Task: estimate the HISS result for ordered Ta0.5Nb0.5Ru2 in P-3m1 (constrained to the TaNbCo4 lattice).
Answer: density of states within about 0.4 eV of the Fermi energy 0.627 states/eV per atom

Q: What does v2-sregTM give for Ti5Ru6 in Immm (+1% isotropic strain within the (100) plane)?
A: The density of states within about 0.4 eV of the Fermi energy is 0.698 states/eV per atom.

Task: estimate the rVV10 result for ordered TiW0.5Mo0.5Se4 in Cm.
Answer: density of states within about 0.4 eV of the Fermi energy 0.624 states/eV per atom

Task: estimate the AM05 result for YSb2 in P4/nmm (on the lattice of USb2).
Answer: density of states within about 0.4 eV of the Fermi energy 0.650 states/eV per atom

Q: What does WC give for GdCo2Ge2 in I4/mmm?
A: The density of states within about 0.4 eV of the Fermi energy is 0.724 states/eV per atom and the maximum spin magnetic moment on a single atom is 6.955 μB.

Q: What does HSE12 give for BaFePtP2 in F222 (-1.5% uniaxial strain along [110])?
A: The density of states within about 0.4 eV of the Fermi energy is 0.320 states/eV per atom and the maximum spin magnetic moment on a single atom is 3.134 μB.

Q: What does HSE06+D3(BJ) give for C18H8N4Te2 in C2/m (at p = 1 GPa)?
A: The density of states within about 0.4 eV of the Fermi energy is 0.062 states/eV per atom.

Q: What does HISS give for Y6In3O2 in I4/mmm?
A: The density of states within about 0.4 eV of the Fermi energy is 0.339 states/eV per atom.

Q: What does LDA give for Zr2Sn3Se10 in C2/m (+1.6% strain along [010], no Poisson relaxation)?
A: The density of states within about 0.4 eV of the Fermi energy is 0.166 states/eV per atom, the energy relative to the unstrained structure is 2.271 meV/atom and the uniaxial tensile stress (negative in compression) is 1.795 GPa.

Q: What does LAK give for ordered SnWS1.5Se2.5 in P3m1?
A: The density of states within about 0.4 eV of the Fermi energy is 0.251 states/eV per atom.

Task: estimate the LDA result for HfTa2Pt2S10 in C2/m (at p = 4.5 GPa).
Answer: density of states within about 0.4 eV of the Fermi energy 0.275 states/eV per atom

Task: estimate the r²SCAN result for Cr2TaMoC4 in Pmm2 (ordered Pmm2 structure with 22% unlike-atom pairs).
Answer: density of states within about 0.4 eV of the Fermi energy 0.493 states/eV per atom and energy per atom referenced to the Pmm2-ordered phase with 44% unlike pairs -12.99 meV/atom